Simulation summary

HSE06 on r2SCAN geometries gives a Zn atom (bonded to 4 O at 1.88 to 2.43 Å) in amorphous InGaZnO4 of low density (5.24 g/cm³) (defect-free, quenched sample 3) (remark: such values missed their lab check; a learned potential made the glass) an electric quadrupole interaction constant C_Q(⁶⁷Zn) of 42.2 MHz.